DFT results

When Sn4S3Se5 in Cm (Cm order with 54% unlike pairs) is calculated with PBE+D3(BJ), the calculated minimum vertical band gap is 0.711 eV. We ran PBEsol on a 2D sheet of MoS4Zr (on the lattice of HfZrS4) and found that its D(E) averaged from about 0.2 eV below to about 0.2 eV above EF is 0.591 states/eV per atom, its electron spin polarization in an energy window around EF is 50.70 % and its maximum spin magnetic moment on a single atom is 1.357 Bohr magnetons.